{"compound": "In0.25Ga0.75As/In0.125Al0.875P on GaAs(001)", "method": "HSE06 + SOC", "CBM of In0.125Al0.875P relative to In0.25Ga0.75As [eV]": 0.0683, "VBM of In0.25Ga0.75As relative to In0.125Al0.875P [eV]": 0.931, "computed Eg(In0.25Ga0.75As) [eV]": 0.950, "computed Eg(In0.125Al0.875P) [eV]": 1.95}